Computed values

Compound, Space group, Case, Theory, Remark, Result, expt.
B2NP, P-3m1, -, r²SCAN, -, lattice parameter a 2.633 Å; unit-cell parameter c 5.159 Å; theoretical density 3.569 g/cm3; average nearest-neighbour interatomic distance 1.925 Å, -
TiCrCo4 intermetallic, #216, -1.5% biaxial strain in the (001) plane, GGA-PBE, -, total magnetic moment per atom 1.1 μB/atom, -
matlockite-type BaFBr, -, +2.4% uniaxial strain along [110], GGA-PBEsol, -, average lateral strain -0.737 %, -
CoRuCu4 intermetallic, #166, -, GGA-PBEsol, doubtful, average DOS within approximately ±0.2 eV of the Fermi level 1.300 states/eV per atom, -
ordered VSe1.5Te0.5, #156, -, LDA, -, average DOS within approximately ±0.2 eV of the Fermi level 0.852 states/eV per atom; spin polarisation of the electronic states near the Fermi level -0.25 %; largest local spin magnetic moment μ_spin 0.216 Bohr magnetons, -
ScInZn2Al2O8, #6, at 3 GPa, GGA-PBE, -, lattice parameter a 5.634 Å; b 3.247 Å; unit-cell parameter c 8.753 Å; theoretical density 5.021 g/cm3; average nearest-neighbour interatomic distance 1.945 Å; average Zn-site bond length (4 nearest neighbors) 1.984 Å, -
2H-SiC, -, started as wurtzite, GGA-PBEsol, -, E_f -0.3 eV per atom, "SiC (cubic, F-43m): formation enthalpy -66.9 kJ/mol (298 K)"
vanadium copper carbide (V3Cu3C), #227, -, GGA-PBE, -, total magnetic moment per atom 0.0 μB/atom, -